Calculated properties

crystal & space group & case & method & γ$_{surf}$ [J/m^2] \\
\hline
Rb$_2$CaBr$_4$ (010) & C2/m, monoclinic & 10.8 Å film & HSE06 hybrid DFT & 0.2 \\
Rb$_2$AgRhCl$_6$ (11$\bar{2}$0) & P$\bar{3}$m1, trigonal & 10.4 Å film & PET-OMat-S+D3(BJ) (machine-learned potential) & 0.3 \\